Computed values

Al7CuW2Ta in Cm
functional: GGA-PBEsol
E_f: -0.13 eV per atom

ZnPbSeTe in P3m1, keeping the PbCdSeTe lattice
functional: GGA-PBE
⟨dNN⟩: 2.733 Å
avg. NN distance at the Zn site (4 neighbors): 2.774 Å

Hf2Ge in I4/mcm, -1% (001) biaxial strain
functional: GGA-PBE
DOS within ~0.2 eV of EF: 0.394 states/eV per atom
avg. in-plane stress (+ = tension): -3.004 GPa

dicalcium stannate in Pbam, [001] axis strained by -1.5%, remaining dimensions unchanged
functional: rigid-ion Morse (force field)
strain energy: 2.405 meV per atom
σ (uniaxial, tension positive): -3.949 GPa

Ba2ZrRuO6 in C2/m
functional: GGA-PBE
avg. NN distance at the Zr site (6 neighbors): 2.137 Å

PdRuGe2 in P21
functional: GGA-PBE
E_f: -0.31 eV per atom

GaTlPAs in Pmm2
functional: GGA-PBE
mean atomic volume: 26.0 Å^3/atom

SnNaSb in P4/nmm
functional: GGA-PBEsol
lowest optical-branch frequency at the BZ center (negative for an imaginary mode): 45.63 1/cm

ReWS4, 2D slab, uniaxial strain of -2% in the sheet plane, transverse to the shortest primitive vector
functional: LDA
in-plane strain perpendicular to the loading direction: 0.533 %

HgMoTa2 in Fm-3m
functional: GGA-PBEsol
mean atomic volume: 17.5 Å^3/atom

WTaS4 in P-3m1
functional: PBE+D3(BJ)
remark: doubtful
DOS within ~0.4 eV of EF: 0.319 states/eV per atom

KInOS in Pmm2
functional: HSE
calculated direct gap Eg,dir: 1.438 eV